Task: estimate the r²SCAN result for trigonal LaLuAl2O6 (P-3m1, #164).
Answer: ρ 6.221 g/cm3, mean nearest-neighbor separation 1.939 angstrom, lattice parameter a 3.541 angstrom, length of lattice vector c 11.40 angstrom and avg. NN distance at the Lu site (6 neighbors) 2.255 angstrom

In experiments on ZnWO4 (P2/c), the density is 7.87 g/cm³.
Q: What does HSE give for tetragonal ZnWO4 (I41/a, #88)?
A: The ρ is 7.503 g/cm3, the mean nearest-neighbor separation is 1.838 angstrom, the lattice parameter a is 4.820 angstrom, the length of lattice vector c is 11.94 angstrom and the avg. NN distance at the Zn site (8 neighbors) is 2.348 angstrom.

Task: estimate the HSE result for tetragonal NaAlS2 (I-42d, #122).
Answer: ρ 2.088 g/cm3, mean nearest-neighbor separation 2.387 angstrom, lattice parameter a 6.252 angstrom, length of lattice vector c 9.285 angstrom and avg. NN distance at the Na site (4 neighbors) 2.784 angstrom

Q: What does r²SCAN give for rhombohedral Rh2CoRuAl4 (R-3m, #166)?
A: The ρ is 7.714 g/cm3, the mean nearest-neighbor separation is 2.512 angstrom, the lattice parameter a is 4.161 angstrom, the length of lattice vector c is 20.40 angstrom and the avg. NN distance at the Ru site (14 neighbors) is 2.735 angstrom.

Q: What does GGA-PBEsol give for monoclinic In3AlP2As2 (Cm, #8)?
A: The ρ is 4.771 g/cm3, the mean nearest-neighbor separation is 2.490 angstrom, the lattice parameter a is 15.40 angstrom, the lattice parameter b is 4.146 angstrom, the length of lattice vector c is 14.36 angstrom and the β (conventional cell) is 117.7 degrees.

Task: estimate the rev-vdW-DF2 result for W3VS3Se5 (P3m1).
Answer: ρ 7.832 g/cm3, mean nearest-neighbor separation 2.479 angstrom, lattice parameter a 3.256 angstrom, length of lattice vector c 25.26 angstrom and avg. NN distance at the W site (6 neighbors) 2.520 angstrom

Task: estimate the r²SCAN result for rhombohedral MgHg5Se6 (R3, #146).
Answer: ρ 7.138 g/cm3, mean nearest-neighbor separation 2.638 angstrom, lattice parameter a 7.526 angstrom, length of lattice vector c 21.36 angstrom and avg. NN distance at the Hg site (4 neighbors) 2.680 angstrom

Experiment gives Sb2VO5 (stibivanite-2M, C2/c) a density of 5.26 g/cm³ (calculated from X-ray cell).
Q: What does r²SCAN give for stibivanite (Sb2VO5) (C2/c) (spins alternating (001) planes)?
A: The ρ is 5.240 g/cm3 and the mean nearest-neighbor separation is 1.896 angstrom.

Q: What does r²SCAN give for rhombohedral Zr4CrN5 (R-3m, #166)?
A: The ρ is 7.078 g/cm3, the mean nearest-neighbor separation is 2.237 angstrom, the lattice parameter a is 3.200 angstrom and the avg. NN distance at the Zr site (6 neighbors) is 2.278 angstrom.

Q: What does GGA-PBEsol give for orthorhombic FeCN2 (Cmcm, #63)?
A: The ρ is 4.118 g/cm3, the mean nearest-neighbor separation is 1.455 angstrom, the lattice parameter a is 2.975 angstrom, the lattice parameter b is 5.445 angstrom, the length of lattice vector c is 9.545 angstrom and the avg. NN distance at the Fe site (6 neighbors) is 2.107 angstrom.

Q: What does GGA-PBEsol give for orthorhombic Rh7Pt (Fmm2, #42)?
A: The ρ is 13.83 g/cm3, the mean nearest-neighbor separation is 2.675 angstrom, the lattice parameter a is 5.386 angstrom, the lattice parameter b is 8.747 angstrom, the length of lattice vector c is 9.331 angstrom and the avg. NN distance at the Rh site (12 neighbors) is 2.688 angstrom.

Q: What does r²SCAN give for orthorhombic BaSrAu3Pb4As (Pmm2, #25)?
A: The ρ is 9.954 g/cm3, the mean nearest-neighbor separation is 2.975 angstrom, the lattice parameter a is 5.090 angstrom, the lattice parameter b is 5.129 angstrom, the length of lattice vector c is 10.99 angstrom and the mean first-shell distance ⟨R⟩ for the Pb site is 2.882 angstrom.

Measurements on NiAl (Pm-3m) find a density of 5.9 g/cm³ (B2) and a = 2.887 Å (298 K).
Task: estimate the r²SCAN result for B2 NiAl (Pm-3m, #221).
Answer: ρ 6.071 g/cm3, mean nearest-neighbor separation 2.478 angstrom, lattice parameter a 2.862 angstrom and shortest distance between nickel and a neighbouring atom 2.478 angstrom

Task: estimate the GGA-PBEsol result for orthorhombic Zr2Ta2CN3 (Imm2, #44).
Answer: ρ 10.61 g/cm3, mean nearest-neighbor separation 2.216 angstrom, lattice parameter a 3.062 angstrom, lattice parameter b 11.39 angstrom, length of lattice vector c 5.371 angstrom and avg. NN distance at the Ta site (6 neighbors) 2.250 angstrom

Task: estimate the GGA-PBEsol result for CeZnCd (P-62m).
Answer: ρ 8.073 g/cm3, mean nearest-neighbor separation 2.858 angstrom, lattice parameter a 7.086 angstrom, length of lattice vector c 4.511 angstrom and avg. NN distance at the Zn site (9 neighbors) 2.949 angstrom

Task: estimate the GGA-PBEsol result for orthorhombic AgLiIn2Te4 (Fmm2, #42).
Answer: ρ 5.482 g/cm3 and mean nearest-neighbor separation 2.731 angstrom

When MoTe2 (P63/mmc) is measured, the density is 7.7 g/cm³ and a = 3.522 Å (2H (α)).
Q: What does r²SCAN+rVV10 give for 2H-MoTe2 (P63/mmc, #194)?
A: The ρ is 7.540 g/cm3, the mean nearest-neighbor separation is 2.724 angstrom, the lattice parameter a is 3.546 angstrom, the length of lattice vector c is 14.20 angstrom and the avg. NN distance at the Mo site (6 neighbors) is 2.724 angstrom.

Task: estimate the r²SCAN+rVV10 result for monoclinic Ca5Se2I6 (C2/m, #12).
Answer: ρ 3.845 g/cm3, mean nearest-neighbor separation 2.990 angstrom, lattice parameter a 15.64 angstrom, lattice parameter b 4.326 angstrom, length of lattice vector c 14.64 angstrom and β (conventional cell) 102.5 degrees

Task: estimate the r²SCAN result for orthorhombic MgTiPd4 (Cmmm, #65).
Answer: ρ 9.017 g/cm3, mean nearest-neighbor separation 2.646 angstrom, lattice parameter a 4.410 angstrom, lattice parameter b 9.398 angstrom, length of lattice vector c 4.424 angstrom and avg. NN distance at the Pd site (10 neighbors) 2.798 angstrom

Q: What does r²SCAN give for Sr2AuSbO6 (C2/m)?
A: The ρ is 6.845 g/cm3, the mean nearest-neighbor separation is 2.070 angstrom, the lattice parameter a is 11.05 angstrom, the lattice parameter b is 5.444 angstrom, the length of lattice vector c is 5.113 angstrom and the β (conventional cell) is 111.5 degrees.

Q: What does r²SCAN give for rhombohedral Ta7Cu6 (R-3m, #166)?
A: The ρ is 14.09 g/cm3, the mean nearest-neighbor separation is 2.577 angstrom, the lattice parameter a is 4.961 angstrom, the length of lattice vector c is 27.34 angstrom and the avg. NN distance at the Cu site (12 neighbors) is 2.713 angstrom.

Q: What does r²SCAN give for orthorhombic Zr2TiCo3Cu6 (Cmcm, #63)?
A: The ρ is 8.427 g/cm3, the mean nearest-neighbor separation is 2.470 angstrom, the lattice parameter a is 8.217 angstrom, the lattice parameter b is 15.01 angstrom and the length of lattice vector c is 5.040 angstrom.

Q: What does GGA-PBEsol give for Hf3Te (I-4)?
A: The ρ is 12.84 g/cm3, the mean nearest-neighbor separation is 2.851 angstrom, the lattice parameter a is 11.11 angstrom, the length of lattice vector c is 5.557 angstrom and the mean first-shell distance ⟨R⟩ for the Hf site is 3.186 angstrom.

Task: estimate the r²SCAN result for cubic perovskite CaNbO3 (Pm-3m).
Answer: ρ 4.706 g/cm3, mean nearest-neighbor separation 2.164 angstrom, lattice parameter a 3.997 angstrom and avg. NN distance at the Nb site (6 neighbors) 1.999 angstrom